Crystal  Symmetry  Case  Method  Calculated largest eigenvalue gap in the neighborhood of the Fermi level [eV]  Calculated ε(lowest unoccupied) − ε(highest occupied) [eV]
PbCdSn2Se4  P-1  neutral Se vacancy (next to 1 Cd, 2 Pb and 3 Sn), 32-atom cell  r²SCAN  0.706  0.706